Simulation summary

Compound  Symmetry  System  Functional  Remark  Result
tetragonal SrTiO₃(001) with SrO termination, initially bare, after uptake of 0.8 HCl/nm²  -  1.21 nm² cell  r2SCAN+rVV10  -  mean QTAIM (Bader) atomic charge in the starting surface, surface O subsequently bonded to 1 added H -1.39 e; q_O from Bader analysis, averaged over surface O with 1 bonded added H, after modification -1.40 e; mean length of the intact back bonds to Sr, Ti before the modification (surface O bonded to 1 H of the added atoms) 2.547 Å; mean length of the intact back bonds to Sr, Ti after the modification (surface O bonded to 1 H of the added atoms) 2.621 Å
Co(CH3N(CH3)CH2CHN(CH3)CH3) adsorbed on Co/Si-terminated CoSi2(110)  -  -  rev-vdW-DF2  -  nearest surface Si distance from adsorbate Co 2.34 Å; shortest adsorbate-surface Co-Co bond length 2.63 Å; nearest surface Si distance from adsorbate C 1.94 Å; nearest surface Co distance from adsorbate N 2.23 Å; d_Co–N of the adsorbed species 2.16 Å; longest C-N bond length in the adsorbate 1.52 Å
zincblende indium monophosphide  F4̄3m, #216  pair made of Mg replacing In and Si replacing In, charge 0, Cs symmetry, atom: the defect's Mg, with 4 P as neighbours  DFT (r2SCAN)  further local modes may be missing  maximum eigenvalue of the atom's 3×3 on-site Hessian block (all other atoms frozen) 7.08 eV/Å²; on-site force constant along the intermediate principal axis (all other atoms fixed) 6.43 eV/Å²; on-site force constant along the softest direction (all other atoms fixed) 5.63 eV/Å²
elemental silicon (Si)  Fd3̄m, #227  interstitial beryllium atom at a 90° Shockley partial dislocation, Burgers vector 1/6⟨112⟩, line along ⟨110⟩, glide plane (111), core structure: glide set, with the double-period reconstruction, one defect per 15.4 Å of line  DFT (r2SCAN)  -  nearest-neighbor distance of Be at the dislocation core, charge state 0 2.14 Å; Löwdin charge on Be at the dislocation core in charge state 0 1.34 e; core-centre distance of the minimum-energy site, charge 0 1.1 Å; excess Voronoi volume of its most stable site in the clean dislocation core, for charge state 0 0.8 %
non-crystalline In–Ga–Zn oxide with [In]:[Ga]:[Zn] = 2:1:1  -  O atom (bonded to 3 In and 1 Zn; 3.25 Å from the defect) at an O vacancy (charge 0; the missing O was bonded to 2 In, 1 Ga and 1 Zn; nearest metals Ga at 2.2 Å, Zn at 2.2 Å, In at 2.3 Å, In at 2.6 Å and In at 3.0 Å)  LAK on r2SCAN geometries  such values missed their lab check; a learned potential made the glass; includes a lasting rearrangement of the glass  C_Q(¹⁷O) 1.67 MHz
initially bare Ru(10-10), after adsorbing 26.2 H per nm²  -  reaction 1/2 H2(g) → H(surface), 0.92 nm² cell  r2SCAN+rVV10  this method missed its lab check; r2SCAN+rVV10's magnetism here may be an artefact  mean energy change of the reaction on going from zero to this coverage -0.38 eV; average ΔE of reaction over the coverage range from 17.4 per nm² to the present coverage 0.00 eV
otherwise H-covered Ge(001)-2×1  -  reaction F* + H* → HF(g) (recombinative desorption) at neighbouring atoms of two dimers in one row (Ge-F and Ge-H), 2.56 nm² cell  transition-state theory on rev-vdW-DF2//r2SCAN+rVV10  r2SCAN+rVV10 missed its lab check on barriers; the products lie above the transition state  log10[k(300 °C)/s⁻¹] -0.2; log10[k(400 °C)/s⁻¹] 1.8; log10[k(500 °C)/s⁻¹] 3.3
CN adsorbed on the Al/Ru termination of RuAl(110)  -  -  rev-vdW-DF2  -  q_ads (Bader) -1.24 e; Δφ on adsorption at 1.01 nm² per adsorbate 0.16 eV; highest adsorbate normal-mode frequency (harmonic approximation) 1560 cm^-1
gaseous TiCl3(acac)  -  name: (acetylacetonato)trichlorotitanium  G0W0@ωB97X-D3(BJ)//ωB97X-D3(BJ)  not checked against measurements  negative of the energy of occupied level 7 relative to vacuum, counted from the highest, degenerate levels grouped 12.0 eV; negative of the energy of occupied level 8 relative to vacuum, counted from the highest, degenerate levels grouped 12.4 eV; negative of the energy of occupied level 9 relative to vacuum, counted from the highest, degenerate levels grouped 12.4 eV; negative of the energy of occupied level 10 relative to vacuum, counted from the highest, degenerate levels grouped 12.7 eV; negative of the energy of occupied level 11 relative to vacuum, counted from the highest, degenerate levels grouped 12.8 eV; negative of the energy of occupied level 12 relative to vacuum, counted from the highest, degenerate levels grouped 13.6 eV
SnF₄ (bulk)  I4/mmm  etch reaction SnF4(s) + 2 CH3CN(g) → SnF4(CH3CN)2(g)  HSE06-D3(BJ)//r2SCAN+rVV10  only r2SCAN+rVV10 has a lab check's verdict  overall reaction energy per atom removed 0.49 eV
the reaction NH3* → NH2* + H* on Si-terminated TaSi2(10-12) precovered with 7.9 N per nm²  -  1.53 nm² cell  optB88-vdW//rev-vdW-DF2  the same calculation in rev-vdW-DF2 missed its lab check on clean surfaces' barriers; the surface itself rearranges; the barrier may be too high, as the path starts above the reactants' lowest state; the layer rearranges into a higher form than its reference, and a lower one may exist; the search may have missed a lower arrangement of the layer; may include a further rebuilding of the surface  reaction barrier measured from the adsorbed reactant 1.40 eV; Ea of the reverse step, with the products adsorbed apart as the reference 2.41 eV
MgZn₇Se₈  F4̄3m, #216  P replacing Se, an ordered alloy, on the 16e site with 3 Zn + 1 Mg neighbours at a mean 2.47 Å  hybrid DFT (HSE06)  a lower state may be missing; not checked against measurements  ZPL energy for electron capture by the 0 charge state 1.81 eV; E_rel (e⁻ capture at q = 0) 0.43 eV; average phonon energy ⟨ħω⟩ for electron trapping at a defect of charge 0 33 meV; lower limit on the Huang–Rhys factor for electron capture by a center of charge 0 13.0; classical NMP barrier (e⁻ capture, initial charge state 0) 1.12 eV; peak photon energy emitted if electron capture by the 0 charge state is radiative 1.38 eV
clean Si₀.₅Ge₀.₅(100)-p(2×2) with buckled dimers  -  C atom (bonded to H and 2 C; one of 3 alike) of intact adsorbed pyridine, coverage 0.82 per nm²  r2SCAN ΔSCF on r2SCAN+rVV10 geometries  not checked against measurements; one random arrangement of the alloy  initial-state part of the C 1s shift (relative to C bonded to H and 2 C in gaseous pyridine, a mean over 3 such atoms) 1.79 eV
tantalum(III) nitride (TaN)  P6̄2m, #189  Ir replacing N  optB86b-vdW on r2SCAN geometries  not checked against measurements; may not be converged with the cell's size  defect formation energy of dissolved Ir, chemical potentials set by bulk Ir and N₂ 8.06 eV
aqueous-phase oxidation of the germanium–silicon bond in Ge(OH)₃-SiH₃ (a model cluster for SiGe) using H₂O₂ as the oxidant along with HF  -  3 further explicit waters, etchant at 1 mol/L, its parts already together, multistep oxidation  ωB97M-V/SMD//B3LYP-D4  this method missed its lab check; no saddle was found, so a constrained structure stands in for it  Eel(TS2, Ge–Si cleavage) − Eel(separated reactants) -25.2 kJ mol⁻¹
zincblende aluminium arsenide  -  interstitial Ca, in the lowest form on its migration path  DFT (r2SCAN)  not checked against measurements  relaxation volume ΔV_rel of the +2 charge state, Fermi energy at the valence band edge 23.2 Å³; relaxation volume in charge state +2 with the Fermi level at the conduction band minimum 16.9 Å³